Simulation summary

With r2SCAN+U, we obtain for the (001) surface of Ni2FeO2(BO3) (space group Pbam) (ending in half a plane of Ni3O4 over NiFe2O6B2, from the bulk band edges) an ionisation energy of 5.90 eV.
Calculations on calcite-type indium borate (10-14) (space group R-3c) (outermost layer O, subsurface InBO, from the bulk band edges) with DFT-r2SCAN yield a conduction band minimum below the vacuum level of 4.08 eV.
Calculations on the (010) surface of ZnV2O6 (space group Pbcn) (ending in 2 O over 4 O, from the bulk band edges) with DFT-r2SCAN yield an ionisation energy of 8.69 eV.
Calculations on hole self-trapping in AuSeO3 (space group P-1) with r2SCAN+rVV10 yield a self-trapping energy of 0.13 eV, a level energy relative to the VBM (E − E_VBM) of 0.42 eV and a lattice deformation energy of 0.29 eV.
With DFT-HSE06, we obtain for O replacing C in 3C-silicon carbide (remark: shallow levels aren't counted) a highest thermodynamically stable charge state of 2 e and a lowest charge at which the defect is stable of 0 e.
With r2SCAN with HSE06 band edges, we obtain for the H interstitial in ordered Ba0.25Sr0.75F2 (space group Pm-3m) a charge-state transition level (+1/-1) referenced to the VBM of 5.46 eV and a charge-state transition level (+1/-1) under the CBM of 3.16 eV.
With r2SCAN with HSE06 band edges, we obtain for F replacing O in BaSr2O3 (space group P-3m1) (site 2d at 1/3 2/3 0.82) (remark: further charges may be stable) a charge-state transition level (+1/0) referenced to the VBM of 4.14 eV and a donor ionization energy (+1/0) of 0.01 eV.
Calculations on Rb vacancy in RbZr2(PO4)3 (space group R-3c) (in the growth that favours it most) with r2SCAN with HSE06 band edges (remark: further charges may be stable) yield a defect formation enthalpy with the Fermi energy at midgap of -0.55 eV.